Simulation summary

[HSEsol] layered perovskite strontium pyroniobate [Cmc21]: calculated direct gap Eg^dir = 4.27 eV, crystal density = 5.29 g/cm3, energy above the convex hull of competing phases = -12 meV/atom; vs measured: band gap = 3.9 eV (layered perovskite), density = 5.1 g/cm³ (X-ray density)